With DFT (r2SCAN), we obtain for Sb(Y) in cubic Y2O3 (charge -2, on the Y site with 6 O at 2.25 to 2.33 Å) (remark: such values missed their lab check, which had only other elements) an initial-state shift in Y 3d core-electron binding energy (ΔCEBE) from its perfect-crystal value, for a single atom 4.1 Å from the defect center of -0.69 eV, an initial-state shift in Y 3d core-electron binding energy (ΔCEBE) from its perfect-crystal value, for a single atom 4.2 Å from the defect center of -0.62 eV and an initial-state shift in Y 3d core-electron binding energy (ΔCEBE) from its perfect-crystal value, for a single atom 4.6 Å from the defect center of -0.63 eV.